DFT results

aminated m-HfO₂(001) carrying 3.8 μ2-NH₂ and 3.8 μ2-OH per nm², gain peak (mostly the O-H stretch of hydrogen-bonded OH bonded to three Hf) in the infrared difference spectrum (after less before, reacting groups only, field normal to the surface, 20 cm-1 line width) of the step N-H* + HfCl4 → N-HfCl3* + HCl, lateral cell size 1.1 nm² | r²SCAN+rVV10 (remark: not checked against measurements; the product may have lower forms) | infrared intensity gained (per cell, as that of one line of the same height) 2.5 km/mol
amorphous oxide of Ga and Zn in the atomic ratio 1:1, O atom (neighbours Ga at 1.81 Å (which has 4 O), Ga at 1.84 Å (4 O), Zn at 2.16 Å (4 O)), defect-free quenched configuration #1, spectral broadening 1 eV, measured ZnO peak used as the energy calibration standard | LAK with a full core hole on r²SCAN geometries (remark: not checked against measurements; a learned potential made the glass) | peak cross-section of the O K-edge absorption (1st of 4 peaks) 0.96 Mb | peak cross-section of the O K-edge absorption (2nd of 4 peaks) 1.01 Mb | peak cross-section of the O K-edge absorption (3rd of 4 peaks) 0.42 Mb | peak cross-section of the O K-edge absorption (4th of 4 peaks) 0.40 Mb
Ru (elemental ruthenium) [P6₃/mmc], substitutional Mn-Mn pair on Ru sites, separated by 2.71 Å in a supercell with 96 lattice sites, nominal site-to-site distance 2.71 Å, 4 host atoms adjacent to both, local moments oppositely aligned | r2SCAN meta-GGA (remark: the functionals find different magnetic states; this functional magnetizes the host in some of these cells, perhaps spuriously) | magnetic moment of Mn 3.25 μB
F⁻-induced Si–N bond scission in Si(NH₂)₃-NH₂ (a cluster representing silicon nitride) in water, 1 M etchant, 6 more waters treated explicitly, associative channel | B3LYP-D4/C-PCM (remark: this method missed its lab check; ωB97M-V's Si-N barriers are far below those from measured etch rates) | Gibbs energy rise at 25 °C (between the two points that set ωB97M-V's barrier) 49.7 kJ/mol
clean (001) face of TiSi₂ in the C54 structure, O atom (bonded to C and Ti; one of 2 alike) of intact adsorbed Ti(OiPr)4, areal coverage of 0.64 per square nanometer | r²SCAN+rVV10 (remark: the thin slab distorts; the surface is metastable, as it has a lower form) | bond length O-C 1.40 Å | bond length O-Ti 1.85 Å | height above the adsorbate-free surface's top heavy atom 3.3 Å
clean rutile TiO₂(110) slab, ordered monolayer of the carboxylic acid C7HF5O2 (R-COOH → RCOO* + H*, R = pentafluorophenyl, H* on a surface anion), areal density 2.61 nm⁻², 1-molecule supercell | rev-vdW-DF2 (remark: not checked against measurements; sensitive to the slab's thickness) | reaction energy per molecule (from the uncoated surface and the gas, negative if favourable) -2.06 eV | reaction energy per area (from the uncoated surface and the gas, negative if favourable) -5.4 eV/nm²
reaction MoH2Cp2(g) + 2 SiH3CH3(g) → MoSi2(s) + 12/5 CpH(g) + 24/5 H2(g) | ωB97M(2) with measured sublimation enthalpies and rev-vdW-DF2's formation energy of the solid (remark: the same calculation in ωB97M-V missed its lab check) | reaction enthalpy at 298 K 0.31 eV
ligand-exchange pathway from MoBr₄ + AlI₃ to MoBr₃I + AlBrI₂ in the gas phase | PW6B95-D3(BJ)//ωB97X-D3(BJ) (remark: not checked against measurements) | reaction enthalpy at 298 K -10.6 kJ/mol
amorphous oxide of In and Zn in the atomic ratio 2:1, In atom (neighbours O at 2.06, 2.10, 2.16 and 2.20 Å; H at 1.92 Å; nearest metal Zn at 2.93 Å; 1.92 Å from the defect) at an O vacancy holding one H (charge +1; as H on metal; the missing O was bonded to 3 In and 1 Zn; nearest metals In at 2.1 Å, Zn at 2.4 Å, In at 2.6 Å, In at 2.7 Å and In at 3.0 Å) | LAK on r²SCAN geometries (remark: such values missed their lab check, which had only other elements; a learned potential made the glass; includes a lasting rearrangement of the glass) | quadrupole coupling C_Q of ¹¹⁵In -176 MHz | field-gradient asymmetry η 0.81
amorphous InGaZnO_x (In/Ga/Zn molar ratio 2/1/2), In atom (bonded to 5 O; 2.96 Å from the defect) at interstitial H (charge +1; as a hydroxyl; nearest metals In at 2.6 Å, In at 2.7 Å, Ga at 2.7 Å, In at 2.8 Å and In at 3.0 Å) | LAK on r²SCAN geometries (remark: such values missed their lab check, which had only other elements; a learned potential made the glass) | quadrupole coupling C_Q of ¹¹⁵In -170 MHz
O vacancy near the SiO₂ interface on the polar faces of 4H-SiC (model 3), 4.4 Å inside the a-SiO₂ layer, measured from interface 2 with the C-face (0001̄) of 4H-SiC, site bonded to 2 Si atoms | TASK (remark: one site in one model; shallow levels aren't counted) | stable charge across the gap of 4H-SiC 0.00 e
Ge(100)-(2×1):H with H–Ge–Ge–H dimers, surface Ge atom (bonded to H and 2 Ge, and to In of the adsorbate; 0.2 Å above the adsorbate-free surface's top heavy atom) beside reacted InMe3 (split into C2H6In (on Ge) and CH3 (on Ge)), areal coverage of 0.78 per square nanometer | r²SCAN ΔSCF on r²SCAN+rVV10 geometries (remark: its lab check passed, but had no case like this; a 3p hole stands in for the 3d one; other products may be lower) | core-level Ge 3d5/2 binding energy (from the vacuum level of the adsorbate-free surface, calibrated to one measured line) 33.58 eV | core-level Ge 3d5/2 binding-energy shift (relative to the substrate's own line) -0.07 eV | initial-state part of the Ge 3d5/2 shift (relative to the substrate's own line) -0.32 eV | final-state (screening) part of the Ge 3d5/2 shift (relative to the substrate's own line) 0.25 eV
Te substituting for S beside an empty S site in the other S sublayer of an unsupported 2H-MoS₂ monolayer | r²SCAN+rVV10 | most stable charge with Fermi level in mid gap 0.00 e
amorphous oxide of Ga and Zn in the atomic ratio 1:5, O atom (bonded to 4 Zn; 3.45 Å from the defect) at interstitial H (charge -1; as a hydroxyl; nearest metals Zn at 2.4 Å, Zn at 2.5 Å, Zn at 2.6 Å, Zn at 2.6 Å and Zn at 2.8 Å) | r2SCAN meta-GGA (remark: not checked against measurements; a learned potential made the glass; it may ionize in a larger cell; metals trap two of the electrons, and in HSE06 such forms are almost never as stable as charge +1; includes a lasting rearrangement of the glass; without the cell's charged background, about 0.2 eV higher per unit of positive charge; with the core hole its sign may differ) | initial-state O 1s binding-energy shift (relative to its element's mean in the defect-free film) 0.48 eV | initial-state O 1s binding-energy shift (relative to the same atom without the defect) 0.41 eV
a Ge dangling bond (backed by three Ge) near the interface of SiO2 on Ge(001), 1.1 Å into the Ge from interface 2, total charge 0, reaction: Ge• + HF → Ge-F + H | r²SCAN+rVV10 + transition-state theory with a kT/h prefactor (remark: one path at one site in one model; a route with other bond changes is lower; not checked against measurements) | log10 of the zero-point-corrected forward rate per second (at 125 °C) -10.9 | log10 of the zero-point-corrected forward rate per second (at 400 °C) -1.0 | log10 of the zero-point-corrected reverse rate per second (at 125 °C) 8.5 | log10 of the zero-point-corrected reverse rate per second (at 400 °C) 10.6
pristine hexagonal-phase La₂O₃(0001) slab after HBr adsorption at 7.5 per nm², lateral cell area of 1.20 nm² | RPBE//r²SCAN+rVV10 (remark: a rebuilt layer, which a real surface needn't reach) | shift of the vacuum level from the unmodified surface (against the potential deep in the slab) 1.18 eV
gas-phase oxidative addition Rh(MeCp) + CH3OH → RhH(CH3O)(MeCp) | ωB97X-D3(BJ) | activation entropy at 298 K and 1 bar (from separated reactants, singlet path) -187.6 J/(mol K) | zero-point contribution to the activation enthalpy (from separated reactants, singlet path) -6.9 kJ/mol
monoclinic ZrO2 [P21/c], Hf on Zr's site next to Nb on Zr's site, charge -1, spin 1, about C1 symmetry, nucleus: Hf with 7 O at 2.06 to 2.25 Å, part of the defect, 4.06 Å from the atom with the most spin | DD-PBE0 on HSE06 geometries (remark: hardly checked against measurements for such a metal; the isotropic part lacks core polarization) | isotropic ¹⁷⁷Hf hyperfine coupling a 2.56 MHz | axial ¹⁷⁷Hf hyperfine coupling b (A∥ = a + 2b) 0.28 MHz
the product complex of the gas-phase ligand exchange Cu(dmap)2 + BCl3 → Cu(dmap)Cl + BCl2OCH(CH2N(CH3)2)(CH3), doublet; dmap: 1-dimethylamino-2-propoxide | ωB97X-D3(BJ) | Cu-O distance (bond that the reaction breaks) 2.08 Å | Cu-O Mayer bond order (bond that the reaction breaks) 0.27 | B-Cl distance (bond that the reaction breaks) 4.00 Å | B-Cl Mayer bond order (bond that the reaction breaks) 0.02 | Cu-Cl distance (bond that the reaction forms) 2.20 Å | Cu-Cl Mayer bond order (bond that the reaction forms) 0.88
amorphous oxide of In and Ga in the atomic ratio 1:5, O atom (bonded to 1 In and 2 Ga; to 2 In and 1 Ga without the defect; 3.46 Å from the defect) at interstitial H (charge -1; as a hydroxyl; nearest metals Ga at 2.4 Å, In at 2.6 Å, Ga at 2.6 Å, Ga at 2.9 Å and In at 3.2 Å) | HSE06 on r²SCAN geometries (remark: such values missed their lab check; a learned potential made the glass; metals trap two of the electrons, and in HSE06 such forms are almost never as stable as charge +1; includes a lasting rearrangement of the glass) | quadrupole coupling C_Q of ¹⁷O 3.76 MHz
CH₂CHCH₂* on Ir(100) | rev-vdW-DF2 | shortest bond from adsorbate C to surface Ir 2.15 Å | C-H bond length within the adsorbate 1.10 Å | C-C bond length within the adsorbate 1.49 Å
zinc-blende gallium monophosphide, Ga vacancy next to a H interstitial, charge -2, atom: Ga with 4 P at 2.31 to 2.39 Å, 3.8 Å from the defect | r²SCAN ΔSCF (remark: such values missed their lab check, which had only other elements; one k-point can split like atoms by about 0.3 eV) | core-level Ga 2p binding-energy shift (relative to the perfect crystal) -0.76 eV | initial-state part of the Ga 2p shift (relative to the perfect crystal) -0.75 eV | final-state (screening) part of the Ga 2p shift (relative to the perfect crystal) -0.01 eV
reaction of the H₂F₃⁻ anion with Si(CH₃)₂(NH₂)–NHSiH₃ (model compound for SiCN) that cleaves the Si–N linkage in water, 1 M etchant, 3 more waters treated explicitly, associative channel | LC-ωPBE-D3(BJ)/SMD//B3LYP-D4 (remark: this method missed its lab check) | Gibbs energy of the third intermediate relative to the separated reactants (adduct, 25 °C) -6.6 kJ/mol | Gibbs energy of the product complex relative to the separated reactants (25 °C) -52.3 kJ/mol
wurtzite aluminium nitride [P6₃mc], Zn at the Al position next to the N vacancy, charge -1, spin 1/2, about Cs symmetry, nucleus: Al with 4 N at 1.87 to 1.90 Å, 5.9 Å from the atom with the most spin, mean of 2 alike | HSE06 hybrid DFT | quadrupole coupling eQVzz/h of ²⁷Al 2.56 MHz | field-gradient asymmetry η 0.84 | net spin on the atom (in its Voronoi cell) 0.007 electrons | net s spin on the atom (in its PAW sphere) 0.001 electrons | net p spin on the atom (in its PAW sphere) 0.002 electrons | net d spin on the atom (in its PAW sphere) 0.001 electrons